DFT results

crystal; symmetry; case; theory; remark; result
interstitial F in amorphous In-Ga-Zn oxide (In:Ga:Zn = 3:1:2); -; at a site where it rests at charge -1 as a fluoride ion, with F bonded to Ga at 1.99 Å, In at 2.28 Å, Fermi level at the conduction band minimum, against ½F2; hybrid DFT (HSE06); "a learned potential made the glass; not checked against measurements; one site in one model"; energy required to form the defect in charge state -1 -2.84 eV
oxidative addition reaction RhCl(PF3) + N2H4 → Rh(NH2)2Cl(PF3) in the gas phase; -; -; transition-state theory with Eckart tunneling on CCSD(T)//ωB97X-D3(BJ); "the same calculation in ωB97M-V missed its lab check on rates; needs a change of spin, so may be far slower; may be far slower at low pressure; a path in another spin may be far faster; its basis overbinds saddles with such heavy atoms, so the barrier is probably too low"; "log₁₀ k∞ at 100 °C (triplet PES, k∞ in cm³ molec⁻¹ s⁻¹) -19.8; log₁₀ k∞ at 200 °C (triplet PES, k∞ in cm³ molec⁻¹ s⁻¹) -18.6; log₁₀ k∞ at 300 °C (triplet PES, k∞ in cm³ molec⁻¹ s⁻¹) -17.8; log₁₀ k∞ at 400 °C (triplet PES, k∞ in cm³ molec⁻¹ s⁻¹) -17.2"
polar orthorhombic (Pca21) HfO2 with Ce on 12.5% of the cation sites, with the dopants filling adjacent cation planes in turn, normal to the polar phase's c axis; -; stress-free, Hf28Ce4O64 cell, single domain, axis 1 the long one and 3 along the polarization as counted from fluorite; r²SCAN+rVV10; not checked against measurements; "e33 -1.54 C/m2; e31 -1.49 C/m2; e32 -1.56 C/m2; e15 -0.15 C/m2; e24 0.60 C/m2"
H transfer from NH3* to iPr-amd* to form HiPr-amd* and NH2* on Cu(111); -; HiPr-amd: N,N'-diisopropylacetamidine, iPr-amd: N,N'-diisopropylacetamidinate; optB88-vdW//rev-vdW-DF2; not checked against measurements; ΔrE for separately adsorbed species 0.34 eV
amorphous form of InGaZnO4; -; "O atom (bonded to 1 In and 2 Zn; to 1 In, 1 Ga and 2 Zn without the defect; 3.88 Å from the defect) at an O vacancy (charge 0; the missing O was bonded to 1 In, 1 Ga and 1 Zn; nearest metals In at 1.8 Å, Zn at 1.9 Å, Ga at 2.3 Å, In at 2.9 Å and In at 3.5 Å)"; LAK on r²SCAN geometries; "such values missed their lab check; a learned potential made the glass"; ¹⁷O quadrupolar coupling constant C_Q -2.48 MHz
amorphous SiOC (9 at.% C, no H, modeled as Si42C10O64); -; reaction Si-O + H2 → Si-H + H-O of one molecule with one Si-O bond, one bond selected for low ETS, r = 1.67 Å, CN(attacked Si) = 4 O, CN(leaving O) = 2 Si, θ(Si–O–Si) = 158°; r²SCAN+rVV10; "this method missed its lab check on reaction energies; the glass is a bond-switching model"; reaction energy ΔE referenced to the isolated molecule and the bare glass, negative if favorable 0.01 eV
electron-induced loss of a singly charged chlorine cation from gas-phase NCl2Br leaving neutral NClBr and 2 free electrons; -; -; r²SCAN-D4//ωB97X-D3(BJ); not checked against measurements; thermodynamic energy threshold E_thr at 0 K 14.39 eV
electron-induced heterolytic cleavage of gas-phase RuS into the Ru cation and the S anion; -; -; r²SCAN-D4//ωB97X-D3(BJ); "not checked against measurements; includes a large, rough spin-orbit shift; an atom's spin-orbit lowering may be too small"; thermodynamic energy threshold E_thr at 0 K 9.75 eV
baddeleyite-type hafnia; -; B interstitial, total magnetic moment 1 μB for q = 0 and 0 μB for q = -1; DFT (r2SCAN); one charge is never the lowest (negative U); "ΔQ (0/-1) 5.95 amu^½ Å; largest single-atom relaxation between charge states 0 and -1 0.73 Å"
one molecule of CO on freestanding holey graphene with one carbon hexagon removed and the 6 C atoms bordering the hole exchanged for N; -; at its physisorption site; r²SCAN+rVV10; -; "O-C bond length in the molecule 1.135 Å; maximum displacement d_max of any atom in the sheet 0.01 Å; total magnetization 0.00 Bohr magnetons"
bare W(110) surface; -; "reaction Mo(CO)6 → Mo(CO)5* + CO* at a full inhibitor layer of hexafluoroacetylacetone (enol) (bound by Hhfac → C5HO2F6* + ½ H2; 2.0 per nm²), 1.48 nm² slab cell, gas phase at 10 Pa"; transition-state theory on rev-vdW-DF2//r²SCAN+rVV10; "not checked against measurements; from a constrained structure, not a true saddle; the inhibitors move aside, over an unknown barrier; the top may be a constrained point on the way into the layer; with estimated vibrations"; "Arrhenius activation energy at 250 °C, relative to the adsorbed state 0.91 eV; log k (base 10, k in s⁻¹) for the surface reaction from the adsorbed state at 250 °C 4.7; log10 kr (reverse reaction, kr in s⁻¹) at 250 °C 3.1; log10 of the one-way (forward) rate per site in s⁻¹ at 250 °C, with no reverse reaction -5.6"
antipolar orthorhombic (Pbca) ZrO2 doped with 9.38 cat.% Be, charge-compensated by oxygen vacancies on 4.69% of the O sites; -; fully relaxed, single Zr29Be3O61 SQS; DFT-PBEsol; "not checked against measurements; a more distorted form of the stress-free polar phase is lower"; energy above the polar orthorhombic phase (Pca2_1) -18.6 meV per formula unit
amorphous Si3N4 with surface densities of 4.3 NH2 and 4.3 NH per nm²; -; "reaction Mo(CO)6 → Mo(CO)5* + CO at a full inhibitor layer of acetylacetone (enol) (bound by Hacac + NH2* → C5H7O2* + NH3; 3.4 per nm²), less one molecule per cell,, 1.16 nm² slab cell, gas phase at 10 Pa"; transition-state theory on HSE06-D3(BJ)//r²SCAN+rVV10; "not checked against measurements; from a constrained structure, not a true saddle; its edge-sharing tetrahedra may be unusually reactive; one patch of a glass that a learned potential made; the slab has a lower form; with estimated vibrations"; log k (base 10, k in s⁻¹) for the surface reaction from the adsorbed state at 250 °C -7.8
GaN (gallium(III) nitride); -; Ir interstitial, spin-polarized, total moment 0 μB at charge state +3 and 1 μB at charge state +2, not the lowest-energy structure but a metastable one at charge state +2; DFT (r2SCAN); "one charge is never the lowest (negative U); this method missed its lab check"; "triple donor level (3+/2+) above Ev 1.12 eV; triple donor level (3+/2+) below Ec 1.24 eV"
aqueous-phase reaction between H3PO4 and Si(OH)2(NHSiH3)(CH2SiH3) giving Si(OH)2(CH2SiH3)(OP(O)(OH)2) and SiH3(NH2); -; 1 M undissociated species in pure water, implicit solvent only; PBE0-D3(BJ)/SMD//B3LYP-D4; checked against only a few measurements; G(products) − G(reactants) at 25 °C -34.9 kJ mol⁻¹
W(OH)Cl4* → WOCl4* + H* on the Si-terminated tetragonal WSi2(112) surface; -; -; harmonic transition-state theory on r²SCAN+rVV10//rev-vdW-DF2; "the same calculation in rev-vdW-DF2 missed its lab check on barriers; the surface itself rearranges; only an estimate, as no saddle converged"; "log10 of the forward rate coefficient in s⁻¹ at 200 °C 4.1; log10 of the forward rate coefficient in s⁻¹ at 300 °C 5.6; log10 of the forward rate coefficient in s⁻¹ at 400 °C 6.7"
CuAl2 (copper dialuminide); I4/mcm; Cu-site Nb; r²SCAN + defect scattering theory; not checked against measurements; "isotropic average of the dilute-limit defect resistivity per at.% 20.2 μΩ cm per at.%; a-axis residual resistivity per atomic percent in the dilute limit 21.0 μΩ cm per at.%; c-axis residual resistivity per atomic percent in the dilute limit 18.6 μΩ cm per at.%"
anatase TiO2 supercell of 16 formula units with 2 Ti replaced by Y and 1 O vacancy; -; space group P1, fully optimized lattice, most stable atomic arrangement found, axes referred to ideal anatase with a ≤ b; DFT-PBEsol; "the same calculation in PBEsol on the r2SCAN+rVV10 structure missed its lab check; the anatase cell is probably only metastable"; "high-frequency dielectric constant along a 6.13; high-frequency relative permittivity ε∞ in the b direction 5.83; optical dielectric constant along the c axis 5.60"
two-atom system of uncharged La and Bi in free space; -; lowest-lying state found, unrestricted orbitals; scalar-relativistic Hartree-Fock; unlike r2SCAN's; "number of spin-up minus spin-down electrons with the atoms 0.7 Å apart 4; number of spin-up minus spin-down electrons with the atoms 0.8 Å apart 6; number of spin-up minus spin-down electrons with the atoms 2.4 Å apart 2"
Si (silicon); -; complex of Au at a substitutional site and the F interstitial, charge -1, spin 1/2, about Cs symmetry, nucleus: Si with 4 Si at 2.35 to 2.36 Å, 3.79 Å from the atom with the most spin; hybrid DFT (HSE06); sensitive to the k-mesh; "integrated spin magnetization in the atom's Voronoi volume 0.033 electrons; s-orbital spin population in the atom's PAW sphere 0.003 electrons; PAW-sphere p spin population of the atom 0.011 electrons; d-orbital spin population in the atom's PAW sphere 0.001 electrons"
gas-phase dissociation HfCl(NMe2)3 → HfCl(NMe2)2 + NMe2; -; -; ωB97M-V//ωB97X-D3(BJ); not checked against measurements; bond dissociation energy D_0 4.23 eV
reaction Ta(CH3O)5(g) + 2 SiH3N(CH3)2(g) → TaSi2(s) + 2 CH3NCH2(g) + 5 CO(g) + 23/2 H2(g); -; -; CCSD(T) with measured sublimation enthalpies and rev-vdW-DF2's formation energy of the solid; -; reaction enthalpy ΔH at T = 298 K 9.50 eV
glassy SiO2 of low density; -; one CO2 molecule, at the limiting constriction of one model cell, a ring with 12 Si and 12 O, centered 2.91 Å from the closest atom of the gas-free glass, tightest contact O–O at 2.93 Å; rev-vdW-DF2 on r²SCAN+rVV10 geometries; "not checked against measurements; the glass is a bond-switching model; one of the path's saddles is unconfirmed, so the barrier may be too low; the top is approximate, as no saddle converged"; "overall permeation barrier along the optimal minimum-energy path (MEP) through the glass, referenced to the isolated gas species -0.24 eV; activation energy for diffusion, from the most stable site to the top of the easiest path through the glass 0.13 eV"
Si0.5Ge0.5(100)(2×1) with one F per dimer atom; -; "etch step (*Si)2GeF2 → the surface without it + GeF2(g) (GeF2 leaving; once the site has reacted with 1 F2), initial bond lengths at one Ge site: Ge–F 1.72 and 1.77 Å, Ge–Si 2.39 and 2.40 Å, cell area 1.22 nm²"; HSE06-D3(BJ)//r²SCAN+rVV10; "r2SCAN+rVV10 missed its lab check on desorption; one random arrangement of the alloy"; "ΔE_rxn including desorption of the products 2.53 eV; reaction energy of the product desorption step 0.88 eV"